Simulation summary

SrSiTeO6 (P312) was studied in DFT-r2SCAN, where its gravimetric heat capacity at constant volume (298 K) equals 0.453 J/(g K).
Within r2SCAN+rVV10, BaBi2O4 (C2/m, monoclinic) is found to have a gravimetric heat capacity at constant volume (298 K) of 0.241 J/(g K).
scheelite-type thorium germanate was studied in DFT-r2SCAN, where its gravimetric heat capacity at constant volume (298 K) equals 0.308 J/(g K).
CaLaAlO4 (I4mm, tetragonal) was studied in DFT-r2SCAN, where its gravimetric heat capacity at constant volume (298 K) equals 0.504 J/(g K).
Sc(HCO2)3 (R-3c) was studied in r2SCAN+rVV10, where its gravimetric heat capacity at constant volume (298 K) equals 0.965 J/(g K).
Zn2TeSe (P-4m2, tetragonal) was studied in r2SCAN+rVV10, where its gravimetric heat capacity at constant volume (298 K) equals 0.283 J/(g K).
BiAuO2 (P21/m, monoclinic) was studied in r2SCAN+rVV10, where its gravimetric heat capacity at constant volume (298 K) equals 0.194 J/(g K).
Within r2SCAN+U, Cs2CoO3 (Cmce, orthorhombic) is found to have a gravimetric heat capacity at constant volume (298 K) of 0.343 J/(g K).